Calculated properties

r2SCAN meta-GGA gives a Zn atom (bonded to 4 O; 3.05 Å from the defect) at an O vacancy holding one H (charge +1; as H on metal; the missing O was bonded to 3 In and 1 Zn; nearest metals In at 2.1 Å, In at 2.3 Å, In at 2.4 Å, Zn at 2.4 Å and Zn at 3.0 Å) in InGaZnO₄ (amorphous) (remark: not checked against measurements; a learned potential made the glass; without the cell's charged background, about 0.2 eV higher per unit of positive charge; with the core hole its sign may differ) an initial-state Zn 1s binding-energy shift (relative to its element's mean in the defect-free film) of 0.29 eV and an initial-state Zn 1s binding-energy shift (relative to the same atom without the defect) of 0.14 eV.